Na₂CrSnBr₆ [P1]
functional: r²SCAN+U+rVV10
E_hull: 55 meV/atom
ρ: 3.97 g cm⁻³
DFT+SOC formation energy: -1.198 eV/atom

NaCuCd2F8 [Cmmm]
functional: r²SCAN
copper 3d occupation number per atom: 8.7
mean energy of the filled copper 3d states measured from the valence band edge: -3.20 eV
cadmium 4d occupation number per atom: 9.9
mean energy of the filled cadmium 4d states measured from the valence band edge: -4.79 eV
fluorine 2p occupation number per atom: 5.7
mean energy of the filled fluorine 2p states measured from the valence band edge: -1.85 eV

Si₃C [P-4m2]
functional: r²SCAN
elastic constant C11: 241 GPa
elastic constant C12: 58.7 GPa
elastic constant C13: 82.1 GPa
elastic constant C33: 261 GPa
elastic constant C44: 126 GPa
elastic constant C66: 74.5 GPa

LiAgPbBr₄ [Imma]
functional: r²SCAN+rVV10
principal EFG component Vzz at the Pb site: -5.91 ×10²¹ V/m²
asymmetry parameter η of the Pb EFG tensor: 0.16